Task: estimate the PBE+U result for a sheet of FeCoO4 (+2% biaxial strain in its plane) (remark: doubtful).
Answer: vacuum work function 7.00 eV